HSE06 hybrid DFT predicts that Li2CaMgCl6 (R3) has a calculated band gap of 7.1 eV.

HSE06 hybrid DFT gives La2Ga2TeSe3 (Pm) a calculated band gap of 0.8 eV.